When Mn2CoSn3 [No. 65] is calculated with PBEsol+SOC (remark: doubtful: the result may owe much to the strain of another method's geometry), the electronic density of states near the Fermi level (within about 0.2 eV) is 0.938 states/eV per atom and the largest on-site spin moment is 2.555 Bohr magnetons. When ordered MgSe0.5Te0.5 [No. 123] is calculated with DFT-PBEsol, the compression modulus is 56 GPa. We ran DFT-PBEsol on MgZnY [No. 189] and found that its formation energy is -0.10 eV atom⁻¹. When BeHg3S4 [I-42m] (+0.5% biaxial strain in the (001) plane) is calculated with DFT-PBEsol (remark: without LO-TO splitting), the highest Γ-point phonon frequency is 502 cm⁻¹. When ordered Rb0.5Li0.5Cl [No. 63] is calculated with DFT-PBEsol, the V/N is 26.1 Å³ per atom. When ZnSc2HfO6 [R-3] is calculated with QSGW, the theoretical smallest direct gap is 7.481 eV. When ordered In0.5Al0.5Se [No. 140] is calculated with DFT-HSE06, the formation energy is -0.81 eV atom⁻¹. We ran DFT-PBEsol on Sc2CSb [No. 194] and found that its compression modulus is 106 GPa. When KNaMg2Sn4O10F2 [No. 12] is calculated with r2SCAN+rVV10, the theoretical band gap is 2.49 eV. We ran PET-OMAD-S (machine-learned potential) on Ag2CdGeS2Se2 [No. 42] (remark: without LO-TO splitting) and found that its highest Γ-point phonon frequency is 337 cm⁻¹. We ran DFT-PBEsol on NaLi2Sb [No. 225] (remark: without LO-TO splitting) and found that its highest Γ-point phonon frequency is 302 cm⁻¹. We ran DFT-HSE06 on Mn2RuAl3 [No. 123] (remark: doubtful) and found that its formation energy is -0.42 eV atom⁻¹. We ran DFT-r2SCAN on Y2Te3 [No. 70] and found that its theoretical smallest direct gap is 1.006 eV. We ran PET-OMat-S (machine-learned potential) on Mg3ZrAu4 [No. 229] and found that its formation energy is -0.53 eV atom⁻¹. When Ba2IrNiO6 [No. 139] (lattice fixed to that of Sr2IrNiO6) is calculated with DFT-HSE06 (remark: doubtful), the theoretical band gap is 1.64 eV. We ran rVV10 on SrBi2O4 [No. 166] ([11-20] axis strained uniaxially by +3%) and found that its minimum optical phonon frequency ω_min at the Γ point (imaginary modes negative) is 40.76 cm⁻¹.